Calculated properties

Crystal & System & Theory & Ga-O bond distance (bond to the leaving group) [Å] \\
\hline
second intermediate in the aqueous cleavage of the Ga-O bond of Ga(OH)2(H2O)-OSi(OH)3 (a cluster model of a silicate of Ga) by H2O2 (keeping its O-O bond) & 3 further explicit waters, etchant at 1 mol/L, a path on which the metal first binds the new group; at this point: with the bond whole and a new group other than water on the metal & B3LYP-D4/C-PCM & 1.828 \\